Simulation summary

Compound  Space group  Case  Method  Remark  Result
α-cristobalite SiO2(101) with a surface NH2 density of 4.9 nm⁻²  -  etch step (*O)2SiF2 + HF(g) + H2O(g) → (*O)SiF3 + *OH + H2O(g) (HF breaking the Si-O back bond, with H2O as the proton's relay; once the site has reacted with 1 HF), 1.63 nm² cell  transition-state theory on HSE06-D3(BJ)//r2SCAN+rVV10  r2SCAN+rVV10 missed its lab check on barriers; the surface is metastable, as it has a lower form  base-10 logarithm of the first-order rate constant in s⁻¹ for reaction of the adsorbed reactant at 25 °C -11.0; base-10 logarithm of the first-order rate constant in s⁻¹ for reaction of the adsorbed reactant at 250 °C -1.7; base-10 logarithm of the first-order rate constant in s⁻¹ for reaction of the adsorbed reactant at 600 °C 3.3
bare (010) β-Ga2O3  -  surface O atom (bonded to 2 Ga, and to Al of the adsorbate; level with the adsorbate-free surface's top heavy atom) beside reacted AlMe3 (split into C2H6Al (on Ga and O) and CH3 (on Ga)), coverage 0.73 per nm²  r2SCAN on r2SCAN+rVV10 geometries  the surface is metastable, as it has a lower form; other products may be lower  ground-state Bader charge of O -1.45 e; Bader charge on O in the core-hole state, including the charge of the hole -0.86 e
the first intermediate in the aqueous cleavage of the Si-Si bond of Si(OH)-Si at a corner of a ten-atom cage cut from silicon and capped with H, as on a (111) face (a cluster model of silicon) by NH2O⁻  -  3 further explicit waters, etchant at 1 mol/L, associative path; at this point: adduct  ωB97M-V/SMD//B3LYP-D4  -  Wiberg bond index of the Si–Si bond to the leaving group 0.73; charge of the central Si in Knizia's intrinsic atomic orbital scheme 0.76 e; IAO atomic charge on the departing Si atom 0.04 e
4H-carborundum  -  P–vacancy defect pair (P_Si–V_Si), on the hexagonal site of Si and the quasi-cubic site of Si, net spin 3 μB at charge 0 and 2 μB at charge -1, in a metastable form at charge 0  r2SCAN + one-dimensional multiphonon theory with HSE06 coupling  from an extrapolated curve; other routes probably dominate; such values missed their lab check badly, and real capture can be far faster  direct non-radiative multiphonon capture cross-section for electrons at room temperature, defect initially in charge state 0 2.9e-20 cm²
Ge(110) with top-site H termination (one H per top Ge atom) and 8.8 Br per nm² substituted for H  -  removal of one surface atom as GeBr(g), 1.36 nm² cell  r2SCAN+rVV10  not checked against measurements; a rebuilt layer, which a real surface needn't reach; an upper bound  energy of removal at the most favourable site found, using surface ligands where any are needed 4.01 eV
Ce_Zn-doped Zn2SnO4 (P4122) at 6.25% site fraction, 1.5×10²¹ Ce/cm³  -  periodic array of neutral dopants, site beside 4 O, at the undoped r2SCAN lattice, site symmetry 2, no spin-orbit coupling  TASK on r2SCAN geometries  the same calculation in HSE06 missed its lab check  theoretical ΔEg (undoped host, same electron density, jellium background) -0.055 eV; optical band gap widening (undoped host, same electron concentration, jellium background) 1.244 eV; optical mass of the pristine host at the same free-electron density with compensating jellium 0.481 mₑ; unscreened plasma frequency of the undoped host with the same number of electrons in a jellium background 2.10 eV
hydroxyl-covered hexagonal La2O3(0001) bearing 10.0 OH groups per square nanometer  -  N atom (in C12H29N3Ta; bonded to C and Ta; accepting an H bond from O) of the adsorbed product of the step O-H* + Ta(NtBu)(NEt2)3 → O-Ta(NtBu)(NEt2)2* + HNEt2, coverage 0.83 per nm²  r2SCAN ΔSCF on r2SCAN+rVV10 geometries  not checked against measurements; one of several forms of this termination; the surface is metastable, as it has a lower form; the product may have lower forms; a little less sure, as it converged slowly  core-level N 1s binding-energy shift (relative to N bonded to C and Ta in gaseous Ta(NtBu)(NEt2)3) -1.87 eV; final-state (screening) part of the N 1s shift (relative to N bonded to C and Ta in gaseous Ta(NtBu)(NEt2)3) -0.89 eV
hafnium zirconate (HfZrO4)  #4  substitutional Er on the Zr site, an ordered alloy  HSE  the host's gap may be too narrow; not checked against measurements; 4f levels left out  (+/-) defect level above the top of the valence band 0.88 eV; (+/-) defect level below the bottom of the conduction band 4.86 eV